Simulation summary

PBE0 gives Eu3In2P4 (#58) a Eu spin moment of 6.90 μ_B.

rVV10 predicts that rock-salt EuSe (Fm-3m) has a Eu spin moment of 6.75 μ_B. When it is measured, the ordered moment is 6.96 μB (NaCl type, for Eu, extrapolated to 0 K).

RPBE predicts that EuBiW2O9 (#62) has a Eu spin moment of 6.05 μ_B.

LAK gives EuAuSb (#194) a Eu spin moment of 6.93 μ_B.

vdW-DF3-opt2 gives rock-salt EuTe (Fm-3m) a Eu spin moment of 6.82 μ_B. In experiments on it, the ordered moment is 6.94 μB (NaCl type, for Eu, extrapolated to 0 K).

optB88-vdW predicts that EuF2 (Fm-3m) has a Eu spin moment of 6.72 μ_B.

BEEF-vdW gives Eu3S4 (#220) a Eu spin moment of 6.52 μ_B.

DFT (PBEsol) gives Ba2EuSbO6 (Fm-3m) a Eu spin moment of 5.90 μ_B.

BLYP gives Eu (#229) a Eu spin moment of 7.04 μ_B. Experiment gives Eu (bcc, Im-3m) an ordered moment of 5.9 μB (for Eu, neutron diffraction).

r2SCAN+rVV10 predicts that rock-salt EuS has a Eu spin moment of 6.77 μ_B.

HSEsol predicts that LiEuPSe4 (Ama2) has a Eu spin moment of 6.91 μ_B.

DFT-LDA predicts that KEuSiS4 (#4) has a Eu spin moment of 6.42 μ_B.